DFT results

Within HSE06 on r2SCAN geometries, an O atom (bonded to 2 In and 1 Ga at 1.86 to 2.14 Å) in amorphous indium-gallium oxide (1:1 In:Ga) (undefected host, quenched structure no. 1) (remark: such values missed their lab check; a learned potential made the glass) is found to have a ¹⁷O quadrupole coupling constant (C_Q) of 4.96 MHz. An O atom (bonded to 1 Ga and 2 Zn; to 2 In and 2 Zn without the defect; 1.72 Å from the defect) at an O vacancy (charge +2; the missing O was bonded to 2 Ga and 1 Zn; nearest metals Ga at 1.9 Å, Zn at 1.9 Å, Ga at 2.0 Å, Zn at 3.2 Å and Zn at 3.3 Å) in amorphous InGaZnO4 (cooled at 3 K/ps) was studied in HSE06 on r2SCAN geometries (remark: such values missed their lab check; a learned potential made the glass), where its ¹⁷O quadrupole coupling constant (C_Q) equals 5.14 MHz. Within HSE06 on r2SCAN geometries, an O atom (bonded to 1 Ga and 3 Zn; 3.17 Å from the defect) at interstitial H (charge -1; as H on metal; nearest metals Zn at 1.6 Å, Zn at 1.7 Å, Zn at 2.2 Å, Zn at 2.8 Å and Zn at 3.2 Å) in amorphous gallium-zinc oxide (1:5 Ga:Zn) (remark: such values missed their lab check; a learned potential made the glass; usually not the lowest form at this charge; includes a lasting rearrangement of the glass) is found to have a ¹⁷O quadrupole coupling constant (C_Q) of 3.17 MHz. An O atom (bonded to 3 In and 1 Zn; 3.07 Å from the defect) at interstitial H (charge -1; as H on metal; nearest metals In at 1.7 Å, In at 1.9 Å, In at 2.7 Å, In at 2.8 Å and In at 3.4 Å) in amorphous indium-zinc oxide (1:1 In:Zn) was studied in LAK on r2SCAN geometries (remark: such values missed their lab check; a learned potential made the glass; usually not the lowest form at this charge; the sign means little, as η is near 1), where its ¹⁷O quadrupole coupling constant (C_Q) equals 2.90 MHz. An O atom (bonded to 2 In and 1 Ga; 2.83 Å from the defect) at an O vacancy holding one H (charge -1; as H on metal; the missing O was bonded to 1 In and 2 Ga; nearest metals Ga at 1.9 Å, In at 2.0 Å, Ga at 2.7 Å, Zn at 3.1 Å and Zn at 3.3 Å) in a-InGaZnO (In:Ga:Zn = 2:1:1) was studied in LAK on r2SCAN geometries (remark: such values missed their lab check; a learned potential made the glass; it may ionize in a larger cell; metals trap two of the electrons, and in HSE06 such forms are almost never as stable as charge +1), where its ¹⁷O quadrupole coupling constant (C_Q) equals 5.42 MHz. An O atom (bonded to 3 Ga; 3.48 Å from the defect) at interstitial H (charge -1; as H on metal; nearest metals Ga at 1.6 Å, Ga at 2.5 Å, Ga at 2.6 Å, Ga at 2.8 Å and Ga at 3.7 Å) in amorphous Ga2O3 (a-Ga2O3) was studied in HSE06 on r2SCAN geometries (remark: such values missed their lab check; a learned potential made the glass; usually not the lowest form at this charge; includes a lasting rearrangement of the glass), where its ¹⁷O quadrupole coupling constant (C_Q) equals 5.46 MHz. An O atom (bonded to 2 In and 1 Zn at 1.95 to 2.25 Å) in amorphous indium-zinc oxide (1:3 In:Zn) (undefected host, quenched structure no. 1) was studied in DFT (r2SCAN) (remark: such values missed their lab check; a learned potential made the glass), where its ¹⁷O quadrupole coupling constant (C_Q) equals -4.70 MHz and its EFG asymmetry parameter η equals 0.84. Within LAK on r2SCAN geometries, an O atom (bonded to 3 In; 3.27 Å from the defect) at interstitial H (charge -1; as H on metal; nearest metals In at 1.7 Å, In at 2.0 Å, In at 3.0 Å, In at 3.1 Å and In at 3.1 Å) in amorphous In2O3 (remark: such values missed their lab check; a learned potential made the glass; usually not the lowest form at this charge; includes a lasting rearrangement of the glass) is found to have a ¹⁷O quadrupole coupling constant (C_Q) of 3.36 MHz. Within HSE06 on r2SCAN geometries, an O atom (bonded to 3 Ga; 1.75 Å from the defect) at interstitial H (charge +1; as a hydroxyl; nearest metals In at 2.4 Å, In at 2.6 Å, Ga at 2.6 Å, Ga at 2.6 Å and Zn at 2.7 Å) in a-InGaZnO (In:Ga:Zn = 3:2:1) (remark: such values missed their lab check; a learned potential made the glass) is found to have a ¹⁷O quadrupole coupling constant (C_Q) of 4.84 MHz. An O atom (bonded to 1 In, 1 Ga and 1 Zn at 1.86 to 2.17 Å) in a-InGaZnO (In:Ga:Zn = 2:1:3) (undefected host, quenched structure no. 1) was studied in HSE06 on r2SCAN geometries (remark: such values missed their lab check; a learned potential made the glass), where its ¹⁷O quadrupole coupling constant (C_Q) equals 2.97 MHz. Within r2SCAN with semicore states, an O atom (bonded to 1 In, 2 Ga and 1 Zn at 1.91 to 2.21 Å) in amorphous In-Ga-Zn oxide (In:Ga:Zn = 1:2:1) (defect-free, quenched sample 1) (remark: such values missed their lab check; a learned potential made the glass) is found to have a ¹⁷O quadrupole coupling constant (C_Q) of 2.98 MHz. Within LAK on r2SCAN geometries, an O atom (bonded to 4 In at 2.10 to 2.43 Å) in a-InGaZnO (In:Ga:Zn = 10:1:1) (undefected host, quenched structure no. 3) (remark: such values missed their lab check; a learned potential made the glass; the sign means little, as η is near 1) is found to have a ¹⁷O quadrupole coupling constant (C_Q) of -2.47 MHz. Within DFT (r2SCAN), an O atom (bonded to 2 In and 2 Zn; 3.00 Å from the defect) at an O vacancy (charge +2; the missing O was bonded to 3 In and 1 Zn; nearest metals In at 2.3 Å, In at 2.3 Å, Zn at 2.6 Å, In at 2.6 Å and In at 3.7 Å) in a-InGaZnO (In:Ga:Zn = 5:1:3) (remark: such values missed their lab check; a learned potential made the glass) is found to have a ¹⁷O quadrupole coupling constant (C_Q) of -2.80 MHz and an EFG asymmetry parameter η of 0.77. Within DFT (r2SCAN), an O atom (bonded to 2 In and 2 Zn; 3.87 Å from the defect) at interstitial H (charge -1; as a hydroxyl; nearest metals In at 2.5 Å, Zn at 2.7 Å, In at 2.7 Å, In at 2.8 Å and Zn at 3.1 Å) in a-InGaZnO (In:Ga:Zn = 3:1:1) (remark: such values missed their lab check; a learned potential made the glass; it may ionize in a larger cell; metals trap two of the electrons, and in HSE06 such forms are almost never as stable as charge +1) is found to have a ¹⁷O quadrupole coupling constant (C_Q) of 2.69 MHz and an EFG asymmetry parameter η of 0.87. Within DFT (r2SCAN), an O atom (bonded to 2 In and 2 Ga; 3.33 Å from the defect) at interstitial H (charge +1; as a hydroxyl; nearest metals Ga at 2.4 Å, Ga at 2.4 Å, In at 2.9 Å, In at 3.1 Å and Ga at 3.1 Å) in a-InGaZnO (In:Ga:Zn = 2:2:1) (remark: such values missed their lab check; a learned potential made the glass) is found to have a ¹⁷O quadrupole coupling constant (C_Q) of 4.27 MHz and an EFG asymmetry parameter η of 0.57. An O atom (bonded to 1 In and 3 Zn; 3.12 Å from the defect) at an O vacancy holding one H (charge -1; as H on metal; the missing O was bonded to 1 Ga and 2 Zn; nearest metals Zn at 1.6 Å, Zn at 1.7 Å, Zn at 2.1 Å, Zn at 2.2 Å and Zn at 3.3 Å) in a-InGaZnO (In:Ga:Zn = 1:1:4) was studied in LAK on r2SCAN geometries (remark: such values missed their lab check; a learned potential made the glass; it may ionize in a larger cell; metals trap two of the electrons, and in HSE06 such forms are almost never as stable as charge +1; includes a lasting rearrangement of the glass), where its ¹⁷O quadrupole coupling constant (C_Q) equals -2.49 MHz. Within DFT (r2SCAN), an O atom (bonded to 3 In and 1 Ga at 1.86 to 2.26 Å) in amorphous In-Ga oxide (In:Ga = 3:1) (defect-free, quenched sample 2) (remark: such values missed their lab check; a learned potential made the glass) is found to have a ¹⁷O quadrupole coupling constant (C_Q) of -2.29 MHz and an EFG asymmetry parameter η of 0.67. Within HSE06 on r2SCAN geometries, an O atom (bonded to 1 Ga and 3 Zn at 1.83 to 2.14 Å) in a-InGaZnO (In:Ga:Zn = 5:1:6) (undefected host, quenched structure no. 1) (remark: such values missed their lab check; a learned potential made the glass) is found to have a ¹⁷O quadrupole coupling constant (C_Q) of -2.79 MHz. An O atom (bonded to 1 Ga and 2 Zn at 1.80 to 1.91 Å) in a-InGaZnO (In:Ga:Zn = 1:3:6) (undefected host, quenched structure no. 3) was studied in DFT (r2SCAN) (remark: such values missed their lab check; a learned potential made the glass), where its ¹⁷O quadrupole coupling constant (C_Q) equals 3.82 MHz and its EFG asymmetry parameter η equals 0.70. Within r2SCAN with semicore states, an O atom (bonded to 3 Ga at 1.82 to 1.89 Å) in amorphous indium-gallium oxide (1:5 In:Ga) (undefected host, quenched structure no. 2) (remark: such values missed their lab check; a learned potential made the glass) is found to have a ¹⁷O quadrupole coupling constant (C_Q) of 5.72 MHz. An O atom (bonded to 1 In, 1 Ga and 1 Zn at 1.81 to 2.13 Å) in a-InGaZnO (In:Ga:Zn = 1:1:2) (undefected host, quenched structure no. 2) was studied in LAK on r2SCAN geometries (remark: such values missed their lab check; a learned potential made the glass), where its ¹⁷O quadrupole coupling constant (C_Q) equals 3.86 MHz. An O atom (bonded to 2 Ga and 1 Zn; 3.91 Å from the defect) at interstitial H (charge -1; as H on metal; nearest metals Ga at 1.6 Å, Ga at 2.2 Å, Ga at 3.0 Å, Zn at 3.1 Å and Zn at 3.3 Å) in amorphous Ga-Zn oxide (Ga:Zn = 1:1) was studied in LAK on r2SCAN geometries (remark: such values missed their lab check; a learned potential made the glass; usually not the lowest form at this charge), where its ¹⁷O quadrupole coupling constant (C_Q) equals 4.43 MHz. Within HSE06 on r2SCAN geometries, an O atom (bonded to 1 In and 3 Zn; 3.97 Å from the defect) at interstitial H (charge -1; as H on metal; nearest metals Zn at 1.5 Å, Zn at 1.9 Å, Zn at 2.3 Å, In at 2.7 Å and Zn at 3.3 Å) in a-InGaZnO (In:Ga:Zn = 2:1:2) (remark: such values missed their lab check; a learned potential made the glass; usually not the lowest form at this charge; includes a lasting rearrangement of the glass) is found to have a ¹⁷O quadrupole coupling constant (C_Q) of 2.51 MHz. An O atom (bonded to 1 In, 1 Ga and 1 Zn; 2.56 Å from the defect) at an O vacancy holding one H (charge -1; as H on metal; the missing O was bonded to 1 In and 3 Ga; nearest metals Ga at 1.8 Å, Ga at 2.2 Å, In at 2.2 Å, Ga at 2.4 Å and Ga at 3.0 Å) in amorphous In-Ga-Zn oxide (In:Ga:Zn = 1:3:2) was studied in DFT (r2SCAN) (remark: such values missed their lab check; a learned potential made the glass; metals trap two of the electrons, and in HSE06 such forms are almost never as stable as charge +1; includes a lasting rearrangement of the glass), where its ¹⁷O quadrupole coupling constant (C_Q) equals 3.78 MHz and its EFG asymmetry parameter η equals 0.38.